r2SCAN meta-GGA gives CdAg2SiSeS3 [Cm] a cell volume per atom of 23 Å³ per atom.
r²SCAN+rVV10 gives KSc2HfTaN5 [R3m] a cell volume per atom of 12 Å³ per atom.
r²SCAN+rVV10 gives YIn3Se6 [R3] a cell volume per atom of 26 Å³ per atom.
HSE06 hybrid DFT predicts that Mg2Bi2Ca5TeI6 [P3m1] has a cell volume per atom of 40 Å³ per atom.
r²SCAN+rVV10 predicts that Ir2SiS3 [Pc] has a cell volume per atom of 15 Å³ per atom.
r²SCAN+rVV10 predicts that SbS [I4_1/a] has a cell volume per atom of 36 Å³ per atom.
r2SCAN meta-GGA gives OsAlLaBaSiO3 [P4/nmm] a cell volume per atom of 16 Å³ per atom.
r2SCAN meta-GGA predicts that TcGa2Al [P42/mnm] has a cell volume per atom of 18 Å³ per atom.
r2SCAN meta-GGA predicts that GaCu6Ge [R-3m] has a cell volume per atom of 12 Å³ per atom.
HSE06 hybrid DFT gives Zr2GeSeS4 [P2_1/m] a cell volume per atom of 26 Å³ per atom.
r2SCAN meta-GGA predicts that Ti4In2N5 [R-3m] has a cell volume per atom of 12 Å³ per atom.
r²SCAN+rVV10 predicts that V2O5·3H2O [P1] has a cell volume per atom of 10 Å³ per atom.
r²SCAN+rVV10 gives NaTlAgMgSbSe4 [R3m] a cell volume per atom of 25 Å³ per atom.
DFT (PBEsol) gives In2HgGeP4 [P-42m] a cell volume per atom of 24 Å³ per atom.
r2SCAN meta-GGA predicts that Al3Li [I4/mmm] has a cell volume per atom of 16 Å³ per atom.
r2SCAN meta-GGA predicts that CuGa3As2Se2 [P-4m2] has a cell volume per atom of 22 Å³ per atom.
r2SCAN meta-GGA gives Al6MnTa [P4/mmm] a cell volume per atom of 15 Å³ per atom.
r2SCAN meta-GGA gives RhGa14SiN16 [Cm] a cell volume per atom of 11 Å³ per atom.
r²SCAN+rVV10 gives TlHg2Ca4KC16 [C2/m] a cell volume per atom of 16 Å³ per atom.
DFT-LDA predicts that Zr3Si2 [P4/mbm] has a cell volume per atom of 18 Å³ per atom.
r2SCAN meta-GGA predicts that Fe2Zr2GeSi [Pmma] has a cell volume per atom of 16 Å³ per atom.
r²SCAN+rVV10 gives BiSb3S6 [P2_1/m] a cell volume per atom of 25 Å³ per atom.
r2SCAN meta-GGA predicts that Pa3Si [Pm-3m] has a cell volume per atom of 22 Å³ per atom.
r2SCAN meta-GGA gives Mg5K2B4N8 [C2/c] a cell volume per atom of 15 Å³ per atom.
r²SCAN+rVV10 gives La2BaGeSe2 [Cmcm] a cell volume per atom of 30 Å³ per atom.
r2SCAN meta-GGA predicts that Ga2Ni12FeSb [I4/mmm] has a cell volume per atom of 11 Å³ per atom.
r²SCAN+rVV10 gives AlGa3SbAs3 [P3m1] a cell volume per atom of 24 Å³ per atom.
r²SCANh gives Cu4Mg8Al3GeSe16 [P-42m] a cell volume per atom of 24 Å³ per atom.
HSE06 hybrid DFT gives InNdSbN [P6_3mc] a cell volume per atom of 24 Å³ per atom.
r2SCAN meta-GGA predicts that PbW4V [I4/mmm] has a cell volume per atom of 18 Å³ per atom.
r²SCAN+rVV10 predicts that LuMg2InO2(PO4)2 [P21/c] has a cell volume per atom of 12 Å³ per atom.
r2SCAN meta-GGA gives Fe3Al [P4/mmm] a cell volume per atom of 12 Å³ per atom.